SiH2Br2 on the Mo/Si-terminated (110) surface of tetragonal MoSi2 was studied in rev-vdW-DF2 (remark: a pose with a barely broken bond is lower; some starts fell apart, so it may be short-lived), where its shortest Si–Mo bond length between adsorbate and surface equals 2.47 Å, its shortest H–Mo bond length between adsorbate and surface equals 1.80 Å, its shortest Br–Mo bond length between adsorbate and surface equals 2.69 Å, its longest bromine-silicon bond length in the adsorbate equals 2.61 Å and its longest silicon-hydrogen bond length in the adsorbate equals 1.79 Å.
The reaction [C5H7O2]* + WF6 → F* + [C5H7O2]WF5* at a full inhibitor layer of acetylacetone (enol) (bound by Hacac → C5H7O2* + ½ H2; 3.4 per nm²), less one molecule per cell, on clean TiN(100) surface (A = 1.78 nm² per cell) was studied in rev-vdW-DF2//r2SCAN+rVV10 (remark: not checked against measurements; from a constrained structure, not a true saddle), where its apparent barrier (transition state vs. separated reactants) equals -0.12 eV.
Within transition-state theory on rev-vdW-DF2//r2SCAN+rVV10, the reaction O-[C8H11O2Si]* + HfCl4 → O-HfCl3* + [C8H11O2Si]Cl at a full inhibitor layer of trimethoxy(phenyl)silane (bound by SiPh(OMe)3 + H* → SiC8H11O2* + CH4O; 2.1 per nm²), less one molecule per cell, on amorphous SiO2 with 4.1 OH per nm² (1.45 nm² cell, gas at 10 Pa) (remark: not checked against measurements; one patch of a glass that a learned potential made; the reference layer relaxed to a lower form; the slab has a lower form; with estimated vibrations) is found to have a base-10 logarithm of the unimolecular rate constant from the adsorbed state in s⁻¹ at 250 °C of -8.5.
PH3 on fluorinated bixbyite Y2O3(111) (3.1 bridging F/nm²) (0.52 intact molecules per nm²) was studied in r2SCAN+rVV10, where its slab deformation energy equals 0.04 eV, its adsorbate deformation energy equals 0.02 eV, its interaction energy of adsorbate and substrate frozen in their adsorbed geometries equals -0.64 eV, its ΔEc,nl on adsorption (nonlocal dispersion term) equals -0.14 eV, its ΔZPE of adsorption equals 0.06 eV and its highest harmonic vibrational frequency of the adsorbate equals 2455 cm⁻¹.
Pt at an interstitial site in beta-Si3N4 (charge +1, spin 1/2, about Ci symmetry, nucleus: Pt with 6 N at 2.40 to 2.67 Å, part of the defect and with the most spin) was studied in DD-PBE0 on HSE06 geometries (remark: transition-metal guests' couplings missed their lab check; much of the isotropic part may be the PAW potential's error; the orbital term is left out, and may be large), where its A_iso(¹⁹⁵Pt) equals -2393 MHz.
AlCl3 on Al-terminated theta-phase CuAl2(001) with a preadsorbed copper density of 21.9 × 10¹⁴ atoms/cm² (in-plane cell area 1.46 nm²) was studied in rev-vdW-DF2 (remark: the surface itself rearranges; the layer rearranges into a lower form than its reference; an adsorbed state may be short-lived; the layer has a lower arrangement that the search missed; the layer is metastable), where its shortest Al–Cu bond length between adsorbate and surface equals 2.47 Å, its shortest Cl–Cu bond length between adsorbate and surface equals 2.36 Å and its longest aluminum-chlorine bond length in the adsorbate equals 2.24 Å.
I2 adsorbed on RhSi(011) (MnP type, b < a < c setting) with Si termination was studied in optB88-vdW//rev-vdW-DF2 (remark: the same calculation in rev-vdW-DF2 missed its lab check on binding energies; some starts fell apart, so it may be short-lived), where its harmonic Gibbs free energy of adsorption at 10 Pa and 200 °C equals -0.04 eV, its harmonic Gibbs free energy of adsorption at 10 Pa and 300 °C equals 0.19 eV and its harmonic Gibbs free energy of adsorption at 10 Pa and 400 °C equals 0.42 eV.
Within harmonic transition-state theory on optB88-vdW//rev-vdW-DF2, *AlHF → *AlF + *H over Ru(0001) (remark: the same calculation in rev-vdW-DF2 missed its lab check on barriers) is found to have a log₁₀(k_−1/s⁻¹), reverse step, per site with θ = 1 for each reacting adsorbate, T = 300 °C of 12.5.
Au ad-cluster of 2 atoms on Mo(110) (most stable isomer lying flat on the surface) was studied in r2SCAN+rVV10, where its shortest intracluster Au–Au distance equals 3.01 Å, its distance to the nearest surface Mo atom equals 2.67 Å, its total Bader charge of the cluster equals -1.09 e, its Hirshfeld net spin population N↑ − N↓ of the cluster equals 0.0 μB and its cluster/support interaction energy with the isolated cluster kept at its adsorbed geometry (positive for attraction) equals 6.74 eV.
Within DFT-r2SCAN, Cu at the coincidence interface of Al(111) with Al2-terminated α-Al2O3(0001) (substituting on the most open Al site, one solute atom per 0.83 nm², matched at 3:1 surface cells, rotated by 30°, Al2O3 strained by 2.8% and 2.8%) (remark: not checked against measurements; an idealized interface, with no sites tried inside the Al2O3; the interface's composition is only metastable) is found to have a solute segregation energy, referenced to a substitutional site in bulk Al (negative values favour segregation) of -0.09 eV.
Within rev-vdW-DF2, the reaction TiCl4* + SiH3* → TiCl3* + SiH3Cl* on Si-terminated C54-TiSi2(111) (remark: this method missed its lab check; further bonds break past the saddle) is found to have an activation energy relative to the separately adsorbed reactants of 0.40 eV.
A Ga atom (neighbours O at 1.82, 1.83 and 1.84 Å; nearest metal Ga at 2.99 Å; 1.98 Å from the defect) with the most spin in its sphere at an O vacancy (charge +1; the missing O was bonded to 3 Ga; nearest metals Ga at 2.0 Å, Ga at 2.1 Å, Ga at 2.4 Å, Ga at 2.8 Å and Ga at 3.3 Å) in amorphous indium-gallium oxide (1:2 In:Ga) was studied in HSE06 on r2SCAN geometries (remark: not checked against measurements; a learned potential made the glass; this method's Ga and In couplings were 30 to 70% too small in two measured radicals; the isotropic part lacks core polarization; this form is never the stable one in HSE06), where its a_iso for ⁶⁹Ga equals 1522 MHz, its ⁶⁹Ga hyperfine tensor principal component with the smallest absolute value equals 1462 MHz, its intermediate-magnitude principal value of the ⁶⁹Ga hyperfine tensor equals 1466 MHz and its gallium-69 principal hyperfine parameter A of largest magnitude equals 1639 MHz.
Within r2SCAN-D4//ωB97X-D3(BJ), the gas-phase dissociative electron attachment e⁻ + P(OMe) → P⁻ + OCH3 (remark: not checked against measurements) is found to have a 0 K thermochemical threshold energy of 2.42 eV.
An O atom (bonded to 1 In, 1 Ga and 1 Zn; 3.45 Å from the defect) at an O vacancy (charge +2; the missing O was bonded to 1 In and 3 Zn; nearest metals Zn at 2.0 Å, Zn at 2.3 Å, In at 2.4 Å, Zn at 2.6 Å and Zn at 3.3 Å) in a-In–Ga–Zn–O with cation ratio In:Ga:Zn = 1:1:4 was studied in LAK on r2SCAN geometries (remark: such values missed their lab check; a learned potential made the glass), where its ¹⁷O quadrupole coupling C_Q (eQV_zz/h) equals 4.42 MHz.
N on O's site in amorphous In-Ga-Zn oxide (In:Ga:Zn = 5:1:3) (at an O site originally bonded to Zn at 2.06 Å, In at 2.09 Å, In at 2.12 Å, In at 2.46 Å, Fermi level at the conduction band minimum, against ½N2 and ½O2) was studied in DFT-HSE06 (remark: a learned potential made the glass; not checked against measurements, and a related check on crystals missed; a single hole may be bound too weakly; one site in one model), where its defect formation energy, q = 0 equals 4.60 eV.
Cl substituting for one Al atom at a depth of 5.3 Å in Al-terminated Al$_3$Ta(110) was studied in rev-vdW-DF2, where its z(Cl) − z(top atoms of clean surface) equals -5.28 Å, its displacement Δr of Cl from its nominal lattice site equals 0.45 Å, its d_min(Cl–Ta) equals 2.52 Å, its d_min(Cl–Al) equals 2.73 Å, its net Bader charge of Cl equals -0.94 e and its max. host atom displacement equals 0.22 Å.
decomposition of adsorbed Rh(CO)4 to adsorbed Rh(CO)3 and adsorbed CO on Rh(111) with 4.0 preadsorbed O atoms per nm² (in-plane cell area 1.01 nm²) was studied in harmonic transition-state theory on optB88-vdW//rev-vdW-DF2 (remark: the same calculation in rev-vdW-DF2 missed its lab check on clean surfaces' barriers; the layer rearranges into a higher form than its reference, and a lower one may exist; the search may have missed a lower arrangement of the layer), where its log₁₀(k_−1/s⁻¹), reverse step, per site with θ = 1 for each reacting adsorbate, T = 300 °C equals 8.2.
a free-standing (0001) film of 4 cation layers cut from hexagonal (P-3m1) La2O3 (Miller indices based on a 3.9 × 3.9 × 6.1 Å unit cell, relaxed in-plane lattice constants, areas taken before relaxation, unpassivated) was studied in r2SCAN+rVV10 (remark: not checked against measurements; the k-mesh can miss a band edge), where its average ionization potential of the two surfaces equals 6.04 eV, its depth of the conduction band minimum below the vacuum level, averaged over both faces equals 1.54 eV and its calculated band gap (counting any surface states) equals 4.50 eV.
Within DFT-r2SCAN, a Be vacancy in wurtzite BeO (charge -2, atom: Be with 4 O at 1.55 to 1.69 Å, 2.6 Å from the defect) is found to have a Be Bader charge q (ground state) of 1.72 e and a shift in the QTAIM atomic charge of Be from its value in the defect-free crystal of 0.00 e.
Within DFT-r2SCAN, hydrogen interstitial defect in a-In-Zn-O, In/Zn = 1/1 (-1 charge state, hydroxyl O coordinated to Zn (1.98 Å), In (2.30 Å) and Zn (2.40 Å), H 1.66 Å from its second-nearest O) (remark: a learned potential made the glass; this method's wavenumbers just missed their lab check) is found to have an ω(O-H), harmonic stretch of 3142 cm⁻¹, a d_O-H of 0.991 Å and a H Bader charge of 0.60 e.
NiPdAs [P-62m] (at the r2SCAN equilibrium geometry) was studied in r2SCAN + Boltzmann transport with a constant relaxation time (remark: this method missed its lab check on Hall coefficients for a constant mean free path), where its ordinary RH (B ∥ a, B → 0, 295 K) equals 1.76 ×10⁻¹⁰ m³/C, its low-field ordinary Hall coefficient RH at 295 K for B ∥ c equals -1.68 ×10⁻¹⁰ m³/C and its direction-averaged ordinary low-field Hall coefficient RH at 295 K (negative for electrons) equals 0.613 ×10⁻¹⁰ m³/C.
Within DFT-r2SCAN, anion-doped polar o-ZrO2 with 3.12% of the anion sites occupied by N and 1.56% of the O sites vacant as charge compensation ((111) thin film biaxially strained by -2%, Zr32O61N2 simulation cell, single-domain state, x_1 along the long axis, x_3 along P measured from fluorite) (remark: not checked against measurements) is found to have a piezoelectric tensor element e33 of -1.43 C m⁻², a piezoelectric tensor element e31 of -0.99 C m⁻², a piezoelectric tensor element e32 of -1.71 C m⁻², a piezoelectric tensor element e15 of -0.11 C m⁻² and a piezoelectric tensor element e24 of 0.76 C m⁻².
Within r2SCAN on r2SCAN+rVV10 geometries, intact adsorbed AlMe3 on clean RuAl(110) surface (θ = 1.00 nm⁻²) is found to have a surface work function in the presence of the adsorbate of 4.32 eV.
the gas-phase DEA pathway of IrH(PF3)4 with IrH(PF3)3⁻ as the ionic fragment and PF3 as the neutral fragment was studied in ωB97M-V//ωB97X-D3(BJ) (remark: not checked against measurements), where its 0 K thermochemical threshold energy equals -0.29 eV.